{"formula": "LiBe₂AlS₄", "sg": "I-4, no. 82", "xc": "DFT (r2SCAN)", "energy of formation [eV/atom]": -1.30}